Computed values

HSE06 ΔSCF on r2SCAN+rVV10 geometries run on bare GaAs(110) surface, surface Ga atom (bonded to 3 As, and to Cl of the adsorbate; 0.5 Å below the adsorbate-free surface's top heavy atom) beside intact adsorbed HfCl4, coverage 0.74 per nm² (remark: its lab check passed, but had no case like this) finished: core-level Ga 2p3/2 binding-energy shift (relative to the substrate's own line) = 0.22 eV
PBEsol ΔSCF on r2SCAN+rVV10 geometries run on half-monolayer (2×1) phase of O in triply coordinated sites on Mo(110), Ga atom (bonded to 3 C, and to O of the surface) of intact adsorbed GaMe3, coverage 0.89 per nm² (remark: not checked against measurements; at best metastable, as a reacted form is lower) finished: core-level Ga 2p3/2 binding-energy shift (relative to Ga bonded to 3 C in gaseous GaMe3, after adding the adsorbate-free surface's work function) = -1.46 eV
HSE06 ΔSCF on r2SCAN+rVV10 geometries run on (010) β-Ga2O3 hydroxylated to 5.8 bridging and 5.8 terminal OH/nm², surface Ga atom (bonded to 4 O; 1.6 Å below the surface's top heavy atom; one of 4 alike) (remark: its lab check passed, but had no case like this) finished: core-level Ga 2p3/2 binding-energy shift (relative to the substrate's own line) = -0.01 eV
HSE06 ΔSCF on r2SCAN+rVV10 geometries run on F-covered GaN(0001) (3 F per 4 topmost Ga), surface Ga atom (bonded to 3 N and F; 1.8 Å below the surface's top heavy atom; one of 6 alike) (remark: its lab check passed, but had no case like this; the slab has an unscreened polarization field; the slab's own field lowers the top's lines by roughly 0.2 eV against the substrate's) finished: core-level Ga 2p3/2 binding-energy shift (relative to the substrate's own line) = 0.47 eV
r2SCAN ΔSCF on r2SCAN+rVV10 geometries run on clean a-InGaZnO4 slab, Ga atom (bonded to 3 C, and to O of the surface) of intact adsorbed GaMe3, coverage 0.86 per nm² (remark: not checked against measurements; one small patch, and a learned potential made the glass; at best metastable, as a reacted form is lower) finished: core-level Ga 2p3/2 binding-energy shift (relative to Ga bonded to 3 C in gaseous GaMe3) = -0.96 eV, initial-state part of the Ga 2p3/2 shift (relative to Ga bonded to 3 C in gaseous GaMe3) = 0.35 eV, final-state (screening) part of the Ga 2p3/2 shift (relative to Ga bonded to 3 C in gaseous GaMe3) = -1.31 eV
r2SCAN ΔSCF on r2SCAN+rVV10 geometries run on hydroxylated α-Al2O3(0001) (15.3 bridging OH/nm²), Ga atom (bonded to 3 C, and to O of the surface) of intact adsorbed GaMe3, coverage 0.73 per nm² (remark: not checked against measurements) finished: core-level Ga 2p3/2 binding-energy shift (relative to Ga bonded to 3 C in gaseous GaMe3) = -2.22 eV, initial-state part of the Ga 2p3/2 shift (relative to Ga bonded to 3 C in gaseous GaMe3) = -1.21 eV, final-state (screening) part of the Ga 2p3/2 shift (relative to Ga bonded to 3 C in gaseous GaMe3) = -1.01 eV